Simulation summary

## monoclinic Ag5BiSe4 (P2/c)
DFT-HSE06 results
theoretical VBM–CBM gap: 1.18 eV